{"compound": "ScTa4C5", "space_group": "I4/m", "method": "r2SCAN", "density ρ [g/cc]": 12.25, "E_compound − E_competing phases [meV atom⁻¹]": 0, "cohesive energy E_c [eV atom⁻¹]": 8.15, "DOS(E_F) [per eV per atom]": 0.24}
{"compound": "KAlSb4", "space_group": "Pnma", "system": "temperature: 600, bands: hse06, carriers: electrons, doping: 19", "method": "strained cells' stresses (r2SCAN+rVV10)", "longitudinal elastic constant supplied to AMSET [GPa]": 50}
{"compound": "V2Ru3Si", "space_group": "P-3m1", "method": "r2SCAN, with independent particles", "film k at 193 nm": 2.56, "n (film, λ = 193 nm)": 1.27, "thickness giving an optical density (OD) of 3 at a wavelength of 193 nm [nm]": 43}
{"compound": "LaPdSi2", "space_group": "Cmcm", "method": "r2SCAN", "G [GPa]": 55, "modulus of elasticity in tension [GPa]": 141}